First-principles data

* americium (Am) (Fm-3m): DFT (r2SCAN) unscreened intraband plasma energy 2.48 eV, lowest plasmon frequency 7.86 eV, plasmonic FOM (−Re ε/Im ε) at 633 nm 0.02, α_s (opaque sample) 42 %, visible light transmittance of a 10 nm film 22 %, mean interband ε″ (800–2500 nm) 37